DFT results

RPBE on r2SCAN+rVV10 geometries predicts that an MFM capacitor at 0 V (ferroelectric: Pca21 Hf0.5Zr0.5O2 (111), both electrodes: Ir (111)) (6 cation planes thick, ordered alloy, fcc Ir strained to fit the film, abrupt single-domain model, polarization counted from cubic fluorite, polarized from bottom to top, with one O vacancy just above cation plane 4 from the bottom (by its place in the cubic fluorite), on a site that is fourfold in the bulk, one per 45 Å², neutral cell) (remark: not checked against measurements) has a formation energy of a vacancy with respect to O2 at 0 K, without correction of 5.40 eV.